Calculated properties

- gaseous NiCl2(NMe3), name: dichloro(trimethylamine)nickel: ωB97X-D3(BJ) Hirshfeld charge on the Ni atom 0.33 e, Hirshfeld charge on each Cl atom -0.31 e, Hirshfeld charge on the trimethylamine ligand 0.29 e, Hirshfeld spin population on the Ni atom 1.67, Hirshfeld spin population on each Cl atom 0.12, Hirshfeld spin population on the trimethylamine ligand 0.1